Task: estimate the r2SCAN+U result for 6H-WCr₂Ba₃O₉ [P6₃/mmc].
Answer: calculated minimum direct band gap 2.38 eV and calculated energy gap including spin-orbit interaction 2.20 eV

Q: What does r2SCAN+rVV10 give for C₉H₉NO₃ [P1̄]?
A: The calculated minimum direct band gap is 1.89 eV.